Al3AsS3 (No. 31) was studied in r²SCAN+rVV10, where its mass density equals 2.70 g/cm³, its signed distance to the hull of all other phases (positive above) equals 40 meV per atom and its E_coh equals 4.39 eV/atom. Within r²SCAN+rVV10, ordered ZnIn0.5Ga0.5AlSnN4 (No. 7) is found to have a signed distance to the hull of all other phases (positive above) of 14 meV per atom and an E_coh of 4.45 eV/atom.